Task: estimate the r²SCAN result for orthorhombic CuAgIr$_{4}$ (space group Amm2).
Answer: d$_{max}$ from Ag to its first coordination shell 2.794 Å

Q: What does MACE-MPA-0 (machine-learned potential) give for orthorhombic Nb$_{3}$ZrSi$_{2}$ (space group Fmm2)?
A: The lowest ω$_{opt}$(Γ) (< 0 if imaginary) is 113.0 1/cm.

Q: What does SevenNet-l3i5 (machine-learned potential) give for LaAlSe3 (space group Pm-3m) (remark: without LO-TO splitting)?
A: The highest phonon wavenumber at q = 0 (without LO–TO splitting) is 345 1/cm.

Q: What does r²SCAN give for monoclinic In$_{2}$AgBa$_{2}$O$_{6}$ (space group C2/m)?
A: The reflectivity at 589 nm is 14.10 %, the optical constant n at 589 nm is 2.194, the Im(ñ) at 589 nm is 0.127, the optical constant n at 193 nm is 1.881 and the Im(ñ) at 193 nm is 0.614.

Q: What does r²SCAN give for Ru3Ga (space group Pm-3m)?
A: The mass density is 11.23 g/cm3, the mean nearest-neighbour distance is 2.691 Å, the cell parameter a is 3.806 Å and the Ru-site bond length averaged over the 12 nearest neighbours is 2.691 Å.

Task: estimate the rev-vdW-DF2 result for triclinic AsI$_{2}$ (space group P$\bar{1}$).
Answer: calculated smallest direct gap 1.331 eV

Q: What does rVV10 give for Kr (space group Fm-3m) (+1% biaxial strain in the (111) plane) (remark: doubtful)?
A: The m$_{h}$* (harmonic average over directions) is 1.716 m₀.

Q: What does r²SCAN give for rhombohedral CdSrSSe (space group R3m)?
A: The atomic volume is 25.2 Å^3/atom.

Q: What does rev-vdW-DF2 give for orthorhombic TlScTe$_{3}$ (space group Cmc2$_{1}$)?
A: The ΔE$_{f}$ is -0.60 eV per atom.

Task: estimate the HSE06 result for cubic PbBe$_{3}$S$_{4}$ (space group P$\bar{4}$3m).
Answer: ΔE$_{f}$ -0.62 eV per atom

Task: estimate the PBEsol result for trigonal Fe$_{6}$O (space group P$\bar{3}$1m).
Answer: atomic volume 10.6 Å^3/atom

Q: What does r²SCAN give for orthorhombic VNi$_{4}$Si$_{3}$ (space group Cmm2)?
A: The ΔE$_{f}$ is -0.31 eV per atom.